With r²SCAN, we obtain for P on Si's site next to a vacancy of Si in β-Si3N4 [P63/m] (remark: the host may rearrange around P_Si–v_Si(0); the host may rearrange around P_Si–v_Si(-1); P_Si–v_Si can rearrange into a lower defect) a transition level above valence band (0/-1) of 0.70 eV.
Calculations on Y in dilute solid solution in tetragonal AgCu₃ [P4/mmm] with r²SCAN (remark: it replaces Ag; with a chemical potential of 0.0 eV for the replaced atom) yield a heat of solution from its element of -0.12 eV.
Calculations on a monoclinic Mg₃Te₂Se(010) slab [Cc] (MgTeSe termination above Mg, from the bulk band edges) with r2SCAN+rVV10 yield an ionization energy of 6.2 eV.
With r2SCAN+U, we obtain for a monoclinic FeSbO₂F₂(301) slab [C2/c] (FeSbO₂F₂ termination above FeSbO₂F₂) a surface energy of 0.9 J/m².